With DFT-r2SCAN, we obtain for SrSe (#194) (constrained to the SrTe lattice) a mean nearest-neighbor separation of 3.372 angstrom and an average of the 6 shortest interatomic distances from the Se site of 3.372 angstrom. With DFT-PBEsol, we obtain for MnFeAgAl3 (#139) a crystallographic density Dx of 6.252 g/cm^3, a mean nearest-neighbor separation of 2.538 angstrom, a unit-cell edge length a of 4.024 angstrom, a length of lattice vector c of 19.66 angstrom, a mean separation ⟨d⟩ between iron and its 8 closest neighbors of 2.490 angstrom and a mean separation ⟨d⟩ between manganese and its 8 closest neighbors of 2.490 angstrom. Calculations on TaW3Mo4 (#25) with vdW-DF2 yield an electronic density of states near the Fermi level (within about 0.2 eV) of 0.540 states/eV per atom. Calculations on TiVInC (#186) with PET-OMat-S (machine-learned potential) yield a frequency of the lowest Γ-point optical mode (negative values denote imaginary frequencies) of 64.79 1/cm.